First-principles data

tetragonal copper dialuminide [I4/mcm, tetragonal], $\mathrm{V_{Cu}}$-$\mathrm{N_{i}}$ by GGA-PBEsol (remark: not checked against measurements) -> formation energy relative to the most stable N site in the extreme Cu-rich limit, where a native defect has zero formation energy 1.13 eV, formation energy relative to the most stable N site in the extreme Al-rich limit, where a native defect has zero formation energy 0.24 eV, relative formation energy of N (most stable site = 0) at chemical potentials midway between the two limits 0.68 eV
cubic ruthenium monosilicide [Pm$\bar{3}$m, cubic], vacancy-assisted vanadium migration, substituting for Si, as a complex with a vacant Si site by r²SCAN (remark: not checked against measurements; activation energies built on it missed their lab check) -> 3D migration barrier 4.00 eV, maximum saddle-point energy of the dopant-moving jumps, with the lowest dopant–vacancy pair as zero 4.00 eV